crystal  space group  system  functional  remark  M_tot per cell [μB]  highest spin magnetic moment among all atomic sites [μB]
AlGaInN3  P3m1  Ge_N center (next to 1 Ga and 3 In), 1/18 substitution  HSE06+D3(BJ)  doubtful  0.005  0.002
HfSiO4  Cmmm  neutral V_Si center, 24 atoms/cell  PBE  -  3.978  0.337
In2GeSiO7  Cm  neutral V_In center, 33 atoms/cell  PBEsol  -  3  0.469
ordered Ge0.25Si0.75O2  P2/m  neutral V_Ge center, 48 atoms/cell  LDA  doubtful: the moment doesn't fit the electron count, so bands are partly filled on this k-mesh  2.477  0.258
Al3InN4  Pm-3m  neutral N vacancy (next to 6 Al), 32-atom cell  PBE  doubtful: the moment doesn't fit the electron count, so bands are partly filled on this k-mesh  0.750  0.020
PbMgO2  P4/nmm  neutral V_Pb center, 32 atoms/cell  r²SCAN  doubtful: the moment doesn't fit the electron count, so bands are partly filled on this k-mesh  1.175  0.101
MgCdZnO3  Imm2  Cu substituting for Cd, 1 in 5  PBE  -  1  0.565
AuKC2N2  R-3  Ba_K center (site 1 of 2), 1/6 substitution  PBEsol  doubtful: the moment doesn't fit the electron count, so bands are partly filled on this k-mesh  0.548  0.033